| formula | system | functional | total magnetization of the cell [μB] |
|---|---|---|---|
| wurtzite-derived Mg2PN3 | Nb_Mg, 1 of 12 replaced | r2SCAN meta-GGA | 3 |